Calculated properties

1. amorphous Si3N4, surface groups: 4.3 NH2/nm² + 4.3 NH/nm², H2O adsorbed on a full inhibitor layer of butanoic acid (bound by nPrCOOH + NH2* → C4H7O2* + NH3; 4.3 per nm²), 1.16 nm² cell: r2SCAN+rVV10 (remark: this method missed its lab check on layers' densities and losses; one patch of a glass that a learned potential made; the slab has a lower form) ΔE_ads for the molecularly adsorbed state (negative = stable) -0.70 eV
2. bare (110) face of tungsten, reaction [C8H17S]* + HfCl4 → Cl* + [C8H17S]HfCl3 at a full inhibitor layer of 1-octanethiol (bound by OctSH → C8H17S* + ½ H2; 6.1 per nm²), 1.48 nm² cell: rev-vdW-DF2//r2SCAN+rVV10 (remark: not checked against measurements; the top may be a constrained point on the way into the layer) ΔE‡ relative to the separated reactants 5.30 eV
3. bare Ru(0001), reaction Hf(NMe2)4 → C8H23HfN4* + H* (by C-H scission; Hf(NMe2)4 = tetrakis(dimethylamido)hafnium) at a full inhibitor layer of CF3C2H4SH (bound by CF3C2H4SH → C3H4SF3* + ½ H2; 5.7 per nm²), less one molecule per cell,, 1.57 nm² cell, gas at 10 Pa: transition-state theory on optB88-vdW//r2SCAN+rVV10 (remark: not checked against measurements; a product has no bond to the surface, and might desorb; an unconfirmed saddle; the reference layer relaxed to a lower form; with estimated vibrations) log10(k_−1/s⁻¹) for the reverse step at 250 °C 2.8
4. bare Cu(111), reaction C4H3S* + H2 → thiophene + H* at a full inhibitor layer of thiophene (bound by thiophene → C4H3S* + ½ H2; 4.7 per nm²), 1.48 nm² cell, gas at 10 Pa: transition-state theory on rev-vdW-DF2//r2SCAN+rVV10 (remark: r2SCAN+rVV10 missed its lab check on layers' densities and losses; the loss may only thin the layer) log10 of net reaction events per site per second at 150 °C, disregarding competing reactions -10.0, log10 of net reaction events per site per second at 250 °C, disregarding competing reactions -7.6, log10 of net reaction events per site per second at 350 °C, disregarding competing reactions -6.0, log10 of net reaction events per site per second at 450 °C, disregarding competing reactions -4.8